- monoclinic ZrO2, C_Zr defect, q = 0, C displaced into an interstitial–vacancy-like geometry, n_def = 1 × 10²⁰ cm⁻³: r²SCAN + T-matrix and Boltzmann transport (remark: this method missed its lab check; the host's anharmonic force constants fit less well than usual) mean inverse phonon lifetime at 1.5 THz from the defect mass difference alone 0.34 ns⁻¹, mean inverse phonon lifetime at 2 THz from the defect mass difference alone 1.0 ns⁻¹, mean inverse phonon lifetime at 3 THz from the defect mass difference alone 5.3 ns⁻¹, mean inverse phonon lifetime at 4 THz from the defect mass difference alone 15 ns⁻¹, mean inverse phonon lifetime at 6 THz from the defect mass difference alone 65 ns⁻¹, mean inverse phonon lifetime at 8 THz from the defect mass difference alone 59 ns⁻¹
- 4H-SiC, F_C defect, 4H phase, 1×10²⁰ cm⁻³ of off-center F_C(h) in the -1 charge state, without electron-phonon scattering: PBEsol (partly with r²SCAN force constants) + T-matrix and Boltzmann transport (remark: the same calculation in r2SCAN missed its lab check on dopants that give free carriers; from a small supercell, whose images affect the defect strongly) mean inverse phonon lifetime at 2 THz from the defect mass difference alone 0.0051 ns⁻¹, mean inverse phonon lifetime at 3 THz from the defect mass difference alone 0.026 ns⁻¹, mean inverse phonon lifetime at 4 THz from the defect mass difference alone 0.088 ns⁻¹, mean inverse phonon lifetime at 6 THz from the defect mass difference alone 0.55 ns⁻¹, mean inverse phonon lifetime at 8 THz from the defect mass difference alone 3.2 ns⁻¹, mean inverse phonon lifetime at 12 THz from the defect mass difference alone 2.3 ns⁻¹
- bixbyite In2O3 in Ia-3, Sc on In's site, C2-symmetric In site, neutral, 1e20 defects/cm³: HSE06 (partly with r²SCAN force constants) + T-matrix and Boltzmann transport (remark: the same calculation in r2SCAN missed its lab check) mean inverse phonon lifetime at 0.5 THz from the defect mass difference alone 0.0053 ns⁻¹, mean inverse phonon lifetime at 1 THz from the defect mass difference alone 0.081 ns⁻¹, mean inverse phonon lifetime at 1.5 THz from the defect mass difference alone 0.40 ns⁻¹, mean inverse phonon lifetime at 2 THz from the defect mass difference alone 1.2 ns⁻¹, mean inverse phonon lifetime at 3 THz from the defect mass difference alone 6.6 ns⁻¹, mean inverse phonon lifetime at 4 THz from the defect mass difference alone 26 ns⁻¹
- zinc-blende InP in F-43m, H on P's site, charge +2, H relaxed off the site, no free-carrier scattering, 1e20 defects/cm³: r²SCAN + T-matrix and Boltzmann transport (remark: this method missed its lab check on dopants that give free carriers) mean inverse phonon lifetime at 0.5 THz from the defect mass difference alone 0.0034 ns⁻¹, mean inverse phonon lifetime at 1 THz from the defect mass difference alone 0.064 ns⁻¹, mean inverse phonon lifetime at 1.5 THz from the defect mass difference alone 0.49 ns⁻¹, mean inverse phonon lifetime at 2 THz from the defect mass difference alone 2.6 ns⁻¹, mean inverse phonon lifetime at 3 THz from the defect mass difference alone 2.6 ns⁻¹
- wurtzite ZnO, Nb_Zn defect, charge +3, defect conc. 1E20 cm-3, w/o free-carrier scattering: HSE06 (partly with r²SCAN force constants) + T-matrix and Boltzmann transport (remark: the same calculation in r2SCAN missed its lab check on dopants that give free carriers; the change in the bonds probably reaches beyond the atoms calculated; the longest shear waves are probably too slow) mean inverse phonon lifetime at 0.5 THz from the defect mass difference alone 0.0020 ns⁻¹, mean inverse phonon lifetime at 1 THz from the defect mass difference alone 0.031 ns⁻¹
- cubic GaSb, F_Sb defect, q = 0, F displaced into an interstitial–vacancy-like geometry, n_def = 1 × 10²⁰ cm⁻³: PBEsol (partly with r²SCAN force constants) + T-matrix and Boltzmann transport (remark: the same calculation in r2SCAN missed its lab check; from a small supercell, whose images affect the defect strongly; the host's gap nearly or wholly closes in this functional; sensitive to a small gap between the defect's levels) mean inverse phonon lifetime at 0.5 THz from the defect mass difference alone 0.046 ns⁻¹, mean inverse phonon lifetime at 1 THz from the defect mass difference alone 0.85 ns⁻¹, mean inverse phonon lifetime at 1.5 THz from the defect mass difference alone 8.2 ns⁻¹, mean inverse phonon lifetime at 2 THz from the defect mass difference alone 30 ns⁻¹, mean inverse phonon lifetime at 3 THz from the defect mass difference alone 15 ns⁻¹
- wurtzite GaN in P63mc, W_Ga defect, charge +3, defect conc. 1E20 cm-3, w/o free-carrier scattering: r²SCAN + T-matrix and Boltzmann transport (remark: this method missed its lab check on dopants that give free carriers) mean inverse phonon lifetime at 1 THz from the defect mass difference alone 0.14 ns⁻¹, mean inverse phonon lifetime at 1.5 THz from the defect mass difference alone 0.86 ns⁻¹, mean inverse phonon lifetime at 2 THz from the defect mass difference alone 3.9 ns⁻¹, mean inverse phonon lifetime at 3 THz from the defect mass difference alone 73 ns⁻¹, mean inverse phonon lifetime at 4 THz from the defect mass difference alone 81 ns⁻¹, mean inverse phonon lifetime at 6 THz from the defect mass difference alone 32 ns⁻¹
- β-Ga2O3, B_Ga defect, tetrahedrally coordinated Ga site, neutral charge state, B displaced off-site after relaxation, defect density 1×10^20 cm^-3: PBEsol (partly with r²SCAN force constants) + T-matrix and Boltzmann transport (remark: the same calculation in r2SCAN missed its lab check; the longest shear waves are probably too slow) mean inverse phonon lifetime at 1 THz from the defect mass difference alone 0.061 ns⁻¹
- wurtzite BeO in P63mc, C_Be defect, charge +2, defect conc. 1E20 cm-3, w/o free-carrier scattering: HSE06 (partly with r²SCAN force constants) + T-matrix and Boltzmann transport (remark: the same calculation in r2SCAN missed its lab check on dopants that give free carriers) mean inverse phonon lifetime at 3 THz from the defect mass difference alone 0.0052 ns⁻¹, mean inverse phonon lifetime at 4 THz from the defect mass difference alone 0.017 ns⁻¹, mean inverse phonon lifetime at 6 THz from the defect mass difference alone 0.097 ns⁻¹, mean inverse phonon lifetime at 8 THz from the defect mass difference alone 0.38 ns⁻¹, mean inverse phonon lifetime at 12 THz from the defect mass difference alone 3.1 ns⁻¹, mean inverse phonon lifetime at 16 THz from the defect mass difference alone 3.2 ns⁻¹
- monoclinic HfO2, Li_Hf defect, charge -3, defect conc. 1E20 cm-3, w/o free-carrier scattering: HSE06 (partly with r²SCAN force constants) + T-matrix and Boltzmann transport (remark: the same calculation in r2SCAN missed its lab check on dopants that give free carriers; the host's anharmonic force constants fit less well than usual; rough, as an atom is too loosely held to be harmonic) mean inverse phonon lifetime at 1.5 THz from the defect mass difference alone 0.88 ns⁻¹, mean inverse phonon lifetime at 2 THz from the defect mass difference alone 2.6 ns⁻¹, mean inverse phonon lifetime at 3 THz from the defect mass difference alone 14 ns⁻¹, mean inverse phonon lifetime at 4 THz from the defect mass difference alone 38 ns⁻¹, mean inverse phonon lifetime at 6 THz from the defect mass difference alone 53 ns⁻¹, mean inverse phonon lifetime at 8 THz from the defect mass difference alone 17 ns⁻¹
- diamond cubic Si, B_Si defect, charge -1, defect conc. 1E20 cm-3, w/o free-carrier scattering: r²SCAN + T-matrix and Boltzmann transport (remark: this method missed its lab check on dopants that give free carriers) mean inverse phonon lifetime at 1 THz from the defect mass difference alone 0.0097 ns⁻¹, mean inverse phonon lifetime at 1.5 THz from the defect mass difference alone 0.050 ns⁻¹, mean inverse phonon lifetime at 2 THz from the defect mass difference alone 0.17 ns⁻¹, mean inverse phonon lifetime at 3 THz from the defect mass difference alone 1.1 ns⁻¹, mean inverse phonon lifetime at 4 THz from the defect mass difference alone 6.2 ns⁻¹, mean inverse phonon lifetime at 6 THz from the defect mass difference alone 25 ns⁻¹
- ZnInGaO4 in R3m, La_Zn defect, ordered cell, defect charge +1, defect density 1e20 cm⁻³, scattering by free carriers not included: r²SCAN + T-matrix and Boltzmann transport (remark: this method missed its lab check on dopants that give free carriers; the real, disordered material conducts heat much less well) mean inverse phonon lifetime at 0.5 THz from the defect mass difference alone 0.0068 ns⁻¹, mean inverse phonon lifetime at 1 THz from the defect mass difference alone 0.13 ns⁻¹, mean inverse phonon lifetime at 1.5 THz from the defect mass difference alone 0.97 ns⁻¹, mean inverse phonon lifetime at 2 THz from the defect mass difference alone 7.2 ns⁻¹, mean inverse phonon lifetime at 3 THz from the defect mass difference alone 39 ns⁻¹, mean inverse phonon lifetime at 4 THz from the defect mass difference alone 41 ns⁻¹
- cubic GaP, S_P defect, charge +1, defect conc. 1E20 cm-3, w/o free-carrier scattering: PBEsol (partly with r²SCAN force constants) + T-matrix and Boltzmann transport (remark: the same calculation in r2SCAN missed its lab check on dopants that give free carriers) mean inverse phonon lifetime at 0.5 THz from the defect mass difference alone 2.7e-06 ns⁻¹, mean inverse phonon lifetime at 1 THz from the defect mass difference alone 4.7e-05 ns⁻¹, mean inverse phonon lifetime at 1.5 THz from the defect mass difference alone 0.00029 ns⁻¹, mean inverse phonon lifetime at 2 THz from the defect mass difference alone 0.0014 ns⁻¹, mean inverse phonon lifetime at 3 THz from the defect mass difference alone 0.011 ns⁻¹
- Ge-I, Zn_Ge defect, charge -2, defect conc. 1E20 cm-3, w/o free-carrier scattering: r²SCAN + T-matrix and Boltzmann transport (remark: this method missed its lab check on dopants that give free carriers) mean inverse phonon lifetime at 0.5 THz from the defect mass difference alone 0.00011 ns⁻¹, mean inverse phonon lifetime at 1 THz from the defect mass difference alone 0.0019 ns⁻¹, mean inverse phonon lifetime at 1.5 THz from the defect mass difference alone 0.013 ns⁻¹, mean inverse phonon lifetime at 2 THz from the defect mass difference alone 0.11 ns⁻¹, mean inverse phonon lifetime at 3 THz from the defect mass difference alone 0.36 ns⁻¹, mean inverse phonon lifetime at 4 THz from the defect mass difference alone 0.18 ns⁻¹
- zincblende GaAs, F_As defect, 1E20 defects/cm3 of charge +2, F relaxes away from the ideal site, phonon scattering by carriers not included: r²SCAN + T-matrix and Boltzmann transport (remark: this method missed its lab check on dopants that give free carriers) mean inverse phonon lifetime at 0.5 THz from the defect mass difference alone 0.0068 ns⁻¹, mean inverse phonon lifetime at 1 THz from the defect mass difference alone 0.12 ns⁻¹, mean inverse phonon lifetime at 1.5 THz from the defect mass difference alone 0.69 ns⁻¹, mean inverse phonon lifetime at 2 THz from the defect mass difference alone 3.7 ns⁻¹, mean inverse phonon lifetime at 3 THz from the defect mass difference alone 17 ns⁻¹, mean inverse phonon lifetime at 4 THz from the defect mass difference alone 5.7 ns⁻¹
- zinc-blende GeSi in F-43m, Mg on Ge's site, ordered model, neutral, 2 unpaired electrons, 1e20 defects/cm³: HSE06 (partly with r²SCAN force constants) + T-matrix and Boltzmann transport (remark: the same calculation in r2SCAN missed its lab check; leaves out scattering by the defect's spin or reorientation; the change in the bonds probably reaches beyond the atoms calculated; rough, as its electronic state depends on the k-points; the real, disordered material conducts heat much less well) mean inverse phonon lifetime at 0.5 THz from the defect mass difference alone 0.0041 ns⁻¹, mean inverse phonon lifetime at 1 THz from the defect mass difference alone 0.066 ns⁻¹, mean inverse phonon lifetime at 1.5 THz from the defect mass difference alone 0.34 ns⁻¹, mean inverse phonon lifetime at 2 THz from the defect mass difference alone 1.2 ns⁻¹, mean inverse phonon lifetime at 3 THz from the defect mass difference alone 11 ns⁻¹, mean inverse phonon lifetime at 4 THz from the defect mass difference alone 45 ns⁻¹